formula & space group & theory & formation energy [eV/atom] & observed \\
\hline
CeNiAl4 & Cmcm, No. 63 & r2SCAN & -0.56 & - \\
FeAs2 & Pnnm & r2SCAN & -0.13 & formation enthalpy -44 kJ/mol (orthorhombic) \\
K2CuAuI6 & I4/mmm, No. 139 & r2SCAN+rVV10 & -0.70 & - \\
Ba2La3Si7 & P-62m, No. 189 & r2SCAN & -0.67 & - \\
Rb2Cd(SeO3)2 & R-3m, No. 166 & r2SCAN & -1.41 & - \\
W3Al & Cmmm, No. 65 & r2SCAN & 0.00 & - \\
VFePdPt & I-4m2, No. 119 & r2SCAN & -0.35 & - \\
cyclotriborazane (B3N3H12) & - & r2SCAN+rVV10 & -0.42 & - \\
Sc2Hf2Co3 & R-3m & r2SCAN & -0.19 & - \\
C18H16Cl2N4Pd & P-1, No. 2 & r2SCAN+rVV10 & -0.07 & - \\
CeAu4Zn2 & I4/mmm, No. 139 & r2SCAN & -0.54 & - \\
Sc2Ir3PtSi4 & P-4m2 & r2SCAN & -1.03 & - \\
AgW2O2Br6 & Cm, No. 8 & r2SCAN+U+rVV10 & -0.95 & - \\
Ti6Ga2P & P-62m, No. 189 & r2SCAN & -0.71 & - \\
Na2Sr3NpO6 & C2/m & r2SCAN+U & -2.84 & - \\
RbCrP2Se4S3 & C2 & r2SCAN+rVV10 & -0.61 & - \\
C9H14N4O & P-1, No. 2 & r2SCAN+rVV10 & -0.12 & - \\
TiNb2Cu & P4mm, No. 99 & r2SCAN & 0.03 & - \\
NaSnBrF2 & P2_1/m, No. 11 & r2SCAN & -2.18 & - \\
Ba2Zn3Ga & Cm, No. 8 & r2SCAN & -0.30 & - \\
C19H13BrO & P-1 & r2SCAN+rVV10 & -0.02 & - \\
K2BaIrO5 & Immm & r2SCAN & -1.70 & - \\
PbAuAsO4 & P2/c, No. 13 & r2SCAN & -1.13 & - \\
LiBaAgAs2 & I-4m2, No. 119 & r2SCAN & -0.83 & - \\
Ba4Zn2Ga & R-3m, No. 166 & r2SCAN & -0.20 & - \\
Ba3GaSb3 & Pnma, No. 62 & r2SCAN+rVV10 & -1.12 & - \\
Zr8ZnC4 & I4/m, No. 87 & r2SCAN & -0.65 & - \\
La5RuGe2 & Pbam, No. 55 & r2SCAN & -0.71 & - \\
Y6Ag5Au & Cmmm, No. 65 & r2SCAN & -0.43 & - \\
CsSiB3O7 & Pna2_1, No. 33 & r2SCAN & -2.71 & - \\
Rb2ZnBr4 & P21/c & r2SCAN+rVV10 & -1.62 & - \\
C36 TiCr2 & P6_3/mmc, No. 194 & r2SCAN & 0.09 & - \\